O-vacancy defect near the interface of an amorphous La2O3 film on amorphous SiO2, 2.4 Å into the amorphous La2O3 from interface 1, total charge 0, reaction: the O vacancy + H2 → 2 H on its cations / DFT-r2SCAN (remark: one path at one site in one model; a lower spin state wasn't relaxed; not checked against measurements) / energy change from the isolated neutral site and gaseous H2 to the final state -1.52 eV
missing O atom near the interface of a HfO2 film on Si(001), 2.7 Å into the amorphous HfO2 from interface 1, the upper (001) face of Si against HfO2, total charge 0, reaction: the O vacancy + H2 → 2 H on its cations / DFT-HSE06 (remark: one path at one site in one model; the H2 is bound to the site; not checked against measurements) / energy change from the isolated neutral site and gaseous H2 to the final state -1.41 eV
normal Al–O bond near the Al2SiO5/GaN interface on the (0001) face, 1.1 Å into the amorphous Al2SiO5 from interface 2, the N face, (000-1), of GaN against Al2SiO5, total charge 0, reaction: Al-O + H2 → Al-H + H-O / DFT-HSE06 (remark: one path at one site in one model; the bonds that change differ from those named; the products have a lower arrangement; not checked against measurements) / energy change from the isolated neutral site and gaseous H2 to the final state 2.16 eV
O vacancy in the near-interface region of crystalline monoclinic HfO2(001) on amorphous SiO2, 0.8 Å into the monoclinic HfO2 from interface 2, total charge 0, reaction: among the atoms of the O vacancy + H2, a step that forms Hf-H / r2SCAN+rVV10 (remark: one path at one site in one model; not checked against measurements) / energy change from the isolated neutral site and gaseous H2 to the final state -2.20 eV